Calculated properties

F/NH-terminated β-Si3N4(0001) (6.0 F/nm², 6.0 NH/nm²), etch step (*N)2SiF2 + HCl(g) → (*N)SiClF2 + *NH (HCl breaking the Si-N back bond; once the site has reacted with 1 HF; the site also has a dative bond to *NH2), cell area 1.50 nm² by r2SCAN+rVV10 (remark: other bonds change too) => equilibrium length of the product's new Si-Cl bond 2.04 Å, equilibrium length of the product's new N-H bond 1.02 Å
amorphous InGaZnO4 surface with 6.9 OH groups per nm², band of the O-H stretch of OH bonded to Ga and In (one mode per cell) at the reacting site after the step O-SiH2(NEt2)* + H2O → O-SiH2(OH)* + HNEt2 (earlier: SiH2(NEt2)2 binds at O-H and loses NEt2 as HNEt2), 1.2 nm² surface cell by GGA-PBEsol (remark: one small patch, and a learned potential made the glass; the product may have lower forms) => avg. bond length (stretching bonds) 0.973 Å
zinc blende Si0.5Ge0.5, V_{Si}-Sb_{Si}, ordered compound, not a random alloy, M_tot(q = 0) = 1 μB, M_tot(q = -1) = 2 μB by r²SCAN (remark: the same atoms are lower as another defect; the spin is unsure; such values missed their lab check) => reorganization energy in charge state 0, from the optimized geometry of charge state -1 0.03 eV, Huang–Rhys factor in charge state 0, starting from the geometry of charge state -1 2.6, effective phonon energy at charge 0, 0/-1 configuration coordinate 11 meV, reorganization energy in charge state -1, from the optimized geometry of charge state 0 0.07 eV, Huang–Rhys factor in charge state -1, starting from the geometry of charge state 0 5.7, effective phonon energy at charge -1, 0/-1 configuration coordinate 12 meV
the aqueous cleavage of the Y-O bond of Y(OH)2(H2O)-OSi(OH)3 (a cluster model of a silicate of Y) by H3PO4, 3 further explicit waters, etchant at 1 mol/L, a path on which the metal first binds the new group by ωB97M-V/SMD//B3LYP-D4 (remark: this method missed its lab check; the metal has fewer neighbors than in many solids, so may react far more easily than its film; the metal may hold too few waters; ωB97M-V's barriers on metals are below measured ones; forms with a further bridge, which can be much lower, were left out) => in vacuo electronic energy contribution to the free energy of activation at 25 °C 16.0 kJ/mol, implicit-solvent correction to the activation free energy at 25 °C 29.8 kJ/mol, zero-point vibrational energy (ZPVE) contribution to the Gibbs energy of activation at 25 °C -4.5 kJ/mol, thermal enthalpy contribution to the Gibbs free energy of activation at 25 °C -1.9 kJ/mol
amorphous SiOₓ with x = 1.75 (modelled as Si40O70), reaction Si-Si + NH3 → Si-NH2 + H-Si of one molecule with one Si-Si bond, at one 2.32 Å bond picked as typical, with the attacked Si bonded to 3 O and 1 Si, and the leaving Si to 2 O and 2 Si at angles of 106°, 106° and 117° to the bond by rev-vdW-DF2 on r2SCAN+rVV10 geometries (remark: the same calculation in r2SCAN+rVV10 missed its lab check on reaction energies; the glass is a bond-switching model; other bonds change too) => energy of the product minus that of the free molecule plus the empty glass 0.24 eV
InAl3P4 (space group P-43m), interstitial Pt, an ordered alloy by r2SCAN with HSE06 band edges (remark: a lower state may be missing) => lowest thermodynamically stable charge state 0.00 e
a-InZnO (In:Zn = 1:5), O atom (bonded to 5 Zn; to 4 Zn without the defect; 3.59 Å from the defect) at interstitial H (charge +1; as a hydroxyl; nearest metals Zn at 2.4 Å, Zn at 2.4 Å, Zn at 2.5 Å, Zn at 2.8 Å and Zn at 2.8 Å) by LAK on r2SCAN geometries (remark: such values missed their lab check; a learned potential made the glass; the sign means little, as η is near 1) => C_Q (e²qQ/h) of ¹⁷O -2.55 MHz
Mo2C (space group Pbcn), Pd migration by the vacancy mechanism, on Mo's site, paired with a vacancy of Mo, axes a < c < b by RPBE on r2SCAN geometries (remark: the same calculation in r2SCAN missed its lab check) => activation energy of diffusion at a fixed vacancy concentration 2.36 eV
a-InZnO (In:Zn = 1:1), Zn atom (bonded to 4 O at 1.98 to 2.09 Å), quenched sample no. 6, free of defects by r2SCAN with semicore states (remark: such values missed their lab check; a learned potential made the glass) => electric quadrupole interaction constant C_Q(⁶⁷Zn) 26.6 MHz
aqueous-phase scission of the silicon–nitrogen bond in Si(CH2SiH3)(OH)2-NHSiH3 (a molecular model for SiCN) by the H2F3⁻ ion, associative pathway, 3 additional explicit waters, etchant concentration 1 mol/L by ωB97M-V/SMD//B3LYP-D4 (remark: this method missed its lab check; ωB97M-V's Si-N barriers are far below those from measured etch rates) => Gibbs energy of activation at 25 °C taken as the largest increase from the reactants or any preceding minimum 53.6 kJ/mol, common logarithm of the transition-state theory (TST) rate per bond per second in 1 molar etchant at 25 °C 3.4, log k2 (Eyring, per bond, k2 in M⁻¹ s⁻¹, 25 °C, infinite dilution) 3.4
gaseous FeH2(CO)4, name: tetracarbonyldihydridoiron by G0W0@ωB97X-D3(BJ)//ωB97X-D3(BJ) (remark: not checked against measurements) => vertical ionization energy from occupied level 1 (counted from the HOMO, degenerate levels as one) 9.4 eV, vertical ionization energy from occupied level 2 (counted from the HOMO, degenerate levels as one) 9.6 eV, vertical ionization energy from occupied level 3 (counted from the HOMO, degenerate levels as one) 11.1 eV, vertical ionization energy from occupied level 4 (counted from the HOMO, degenerate levels as one) 14.9 eV, vertical ionization energy from occupied level 5 (counted from the HOMO, degenerate levels as one) 15.3 eV, vertical ionization energy from occupied level 6 (counted from the HOMO, degenerate levels as one) 16.2 eV
a-InZnO (In:Zn = 5:1), O atom (bonded to 3 In at 2.01 to 2.17 Å), quenched sample no. 3, free of defects by LAK on r2SCAN geometries (remark: such values missed their lab check; a learned potential made the glass) => C_Q (e²qQ/h) of ¹⁷O -3.41 MHz
bare hexagonal La2O3(0001), F atom (bonded to Mo; one of 3 alike) of intact adsorbed MoF6, coverage 0.83 per nm² by r2SCAN ΔSCF on r2SCAN+rVV10 geometries (remark: not checked against measurements; partly dissociated, with a bond stretched by over 18%; at best metastable, as a reacted form is lower; a bond of the surface opens; a little less sure, as it converged slowly) => F 1s binding energy shift relative to F bonded to Mo in gas-phase MoF6 -3.75 eV, final-state effect on the F 1s core-electron binding energy shift from F bonded to Mo in gaseous MoF6 -1.29 eV
gaseous AsMe2(NEt2), name: (diethylamino)dimethylarsine by r2SCAN-D4//ωB97X-D3(BJ) (remark: not checked against measurements) => vertical ionisation energy (VIE) 7.55 eV, ionization energy (adiabatic) 6.86 eV
perovskite BaTiO3 with 6 Nd for Ba and 6 Al for Ti in 8 formula units, one quasi-random cell, stress-free, space group Ama2, pseudocubic axes a ≤ b ≤ c, single domain at 0 K and fixed strain by r2SCAN+rVV10 with PBEsol's Born charges and ε∞ (remark: this method missed its lab check) => smallest principal value of the zero-frequency dielectric tensor 29.3, intermediate principal value of the static permittivity tensor 32.7, largest principal static dielectric constant 36.6
gaseous HfMe3, name: trimethylhafnium by G0W0@ωB97X-D3(BJ)//ωB97X-D3(BJ) (remark: not checked against measurements) => vertical ionization energy from occupied level 1 (counted from the HOMO, degenerate levels as one) 6.5 eV, vertical ionization energy from occupied level 2 (counted from the HOMO, degenerate levels as one) 9.5 eV, vertical ionization energy from occupied level 3 (counted from the HOMO, degenerate levels as one) 10.7 eV, vertical ionization energy from occupied level 4 (counted from the HOMO, degenerate levels as one) 13.5 eV, vertical ionization energy from occupied level 5 (counted from the HOMO, degenerate levels as one) 13.8 eV, vertical ionization energy from occupied level 6 (counted from the HOMO, degenerate levels as one) 21.4 eV
wurtzite AlN with Zn on 8.33% of the cation sites and Hf on 8.33% of the cation sites, (0001) film at +3% biaxial strain, one quasi-random Al40Zn4Hf4N48 cell, lowest unconstrained path found for polarization reversal in 48 formula units by GGA-PBEsol (remark: not checked against measurements) => ΔEsw (switching barrier) 65.1 meV per formula unit
amorphous Ni72Al18N10, melt-quenched, begun with parallel moments, atoms at rest, two spin channels in parallel by LDA + Kubo-Greenwood on PBEsol geometries (remark: the same calculation in PBEsol missed its lab check on glasses; spin mixing could raise it; a learned potential made the glass) => residual electrical resistivity 125 μΩ cm
amorphous In-Ga-Zn oxide (In:Ga:Zn = 3:2:1), O atom (bonded to 2 In and 1 Ga at 1.80 to 2.16 Å), defect-free, quenched sample 6 by LAK on r2SCAN geometries (remark: such values missed their lab check; a learned potential made the glass) => C_Q (e²qQ/h) of ¹⁷O 4.68 MHz
the second intermediate in the aqueous cleavage of the Sc-O bond of ScF2(H2O)-OSc(OH)2(H2O) (a cluster model of Sc2O3) by F⁻, 3 further explicit waters, etchant at 1 mol/L, a path on which the metal first binds the new group; at this point: with the bond whole and a new group other than water on the metal by ωB97M-V/SMD//B3LYP-D4 => WBI(Sc–O_leaving) 0.20, net atomic charge of the scandium centre from intrinsic atomic orbitals 1.44 e, IAO charge on the leaving O -0.69 e
zircon-type ZrSiO4, point defect Li_{Zr} by r2SCAN with HSE06 band edges + a polaron self-interaction correction (remark: an unsure finite-size correction; a charge may not be stable; such peaks were too low in GaN) => PL peak position for radiative electron capture by the -2 charge state 3.20 eV
substitutional Nb on the Ru site in amorphous Ru80P20, mean of the per-site values by RPBE on r2SCAN geometries (remark: the same calculation in r2SCAN missed its lab check; a learned potential made the glass; sites were chosen for an easy hop of the host's atom) => vacancy-mechanism activation energy referenced to Ru self-diffusion, ΔEm − Eb with Eb positive for attraction -0.68 eV
a-GaZnO (Ga:Zn = 1:1), O atom (bonded to 2 Ga and 1 Zn at 1.85 to 1.95 Å) (the lower in coupling of 2 such), quenched sample no. 8, free of defects by r2SCAN with semicore states (remark: such values missed their lab check; a learned potential made the glass) => C_Q (e²qQ/h) of ¹⁷O 4.92 MHz
monoclinic (P21/c) ZrO2 with N on 1.56% of the anion sites and Cl on 1.56% of the anion sites, Zr32O62NCl periodic cell, no epitaxial constraint, relaxed lattice by HSE06 on r2SCAN+rVV10 geometries (remark: not checked against measurements) => energy difference from the polar Pca2_1 phase, E − E(Pca2_1) -63.4 meV per formula unit